Computed values

Formula  Case  Method  Remark  Energy change from the stoichiometric interface (relative to N2 at 0 K, uncorrected) [eV per N added]
a shorted capacitor of polar (Pca21) Hf0.5Zr0.5O2 (001) between Ti-ended TiN(111) electrodes  8 cation planes thick, ordered alloy, rock-salt TiN strained to fit the film, abrupt single-domain model, polarization counted from cubic fluorite, with 1/2 N added for each outermost cation at its top interface, polarized away from the top interface  spin-polarized r2SCAN+rVV10 on geometries relaxed without spin  not checked against measurements; the film became distorted at an interface; the reference film became distorted at an interface; includes any change in the interface's reconstruction  -3.84
a shorted capacitor of wurtzite Al0.67Sc0.33N (0001) between Al(111) electrodes  8 cation planes thick, ordered alloy with zigzag chains of the rarer cation, fcc Al strained to fit the film, abrupt single-domain model, with 2/3 N added for each outermost cation at its top interface, polarized away from the top interface  PBEsol on r2SCAN+rVV10 geometries  not checked against measurements; an electrode reconstructed; an electrode reconstructed in the reference capacitor; includes any change in the interface's reconstruction  -2.27